Compound & Symmetry & Case & Functional & Remark & Result \\
\hline
Ag$_2$Al$_2$La & P4/nmm & - & DFT (PBEsol) & - & cell volume per atom 20.7 A^3/atom \\
Ca$_3$Ni$_2$Sn$_4$ & C2/m & Sb$_{\mathrm{Sn}}$ defect (9-fold site), 1 of 16 replaced & DFT (PBEsol) & - & electronic DOS in a window of about ±0.4 eV centered on the Fermi energy 0.596 states/eV per atom \\
TiRh5 & Cmmm & (100) surface, 5.7 Å film & HSE06 hybrid DFT & - & calculated VBM–CBM gap 0.00 eV \\
MoN$_2$Ta & P$\bar{3}$m1 & - & MACE-MPA-0 (machine-learned potential) & without LO-TO splitting & maximum zone-center phonon frequency (no LO-TO splitting) 533 cm⁻¹ \\